First-principles data

Crystal & Space group & Case & Theory & Result \\
\hline
WRu₂Cu & #63 & - & DFT-PBEsol & lowest optical phonon frequency at Γ (imaginary shown as negative) 97.71 cm-1; electron-phonon coupling strength λ 0.522; electron MFP at room temperature 2.670 nm \\
YZrSb & #129 & - & DFT-r2SCAN & lowest optical phonon frequency at Γ (imaginary shown as negative) 88.98 cm-1 \\
Mn₂CoZn & #99 & under an applied pressure of 2.5 GPa & PET-OMat-S (machine-learned potential) & lowest optical phonon frequency at Γ (imaginary shown as negative) 182.2 cm-1 \\
MgInCu & #129 & - & PET-MAD-S 1.6 (machine-learned potential) & lowest optical phonon frequency at Γ (imaginary shown as negative) 30.95 cm-1 \\
Li₂HgSiSe₄ & #121 & - & rev-vdW-DF2 & lowest optical phonon frequency at Γ (imaginary shown as negative) 38.76 cm-1 \\
Mg4ZnCd3Ga4 & P-43m & - & PET-OMAD-S (machine-learned potential) & lowest optical phonon frequency at Γ (imaginary shown as negative) 46.81 cm-1 \\
Pt₃Cd & #221 & - & MACE-MPA-0 (machine-learned potential) & lowest optical phonon frequency at Γ (imaginary shown as negative) 91.41 cm-1 \\
ZrSn2S2Se4 & P3m1 & - & r2SCAN+D3(BJ) & lowest optical phonon frequency at Γ (imaginary shown as negative) 20.15 cm-1 \\
SnSi₆C₂Ge₅ & #160 & - & DFT-r2SCAN & lowest optical phonon frequency at Γ (imaginary shown as negative) 48.08 cm-1 \\
Sc₃HfZr₂Ni₆ & #12 & biaxially strained by +2% in the (001) plane & PET-MAD-S 1.6 (machine-learned potential) & lowest optical phonon frequency at Γ (imaginary shown as negative) -39.39 cm-1 \\
ScLiZnAl & F-43m & - & PBEsol+SOC & lowest optical phonon frequency at Γ (imaginary shown as negative) 198.1 cm-1 \\
MgC2 & P42/mnm & - & DFT-PBEsol & lowest optical phonon frequency at Γ (imaginary shown as negative) -103.4 cm-1; ε∞ (isotropic average) 4.262; static refractive index n(0) averaged over directions 2.065; birefringence (ne − no) -0.173 \\
PdTe2 & Pnnm & on the lattice of NiTe2 & PET-OMat-S (machine-learned potential) & lowest optical phonon frequency at Γ (imaginary shown as negative) 38.31 cm-1 \\
RhAg2 & I4/mmm & - & DFT-PBEsol & lowest optical phonon frequency at Γ (imaginary shown as negative) 103.4 cm-1 \\
NiSi₂P₃ & #44 & uniaxially strained by +3% along [100] & DFT-r2SCAN & lowest optical phonon frequency at Γ (imaginary shown as negative) 140.5 cm-1 \\
MgZn₃Se₃Te & #156 & - & DFT-PBEsol & lowest optical phonon frequency at Γ (imaginary shown as negative) 37.41 cm-1 \\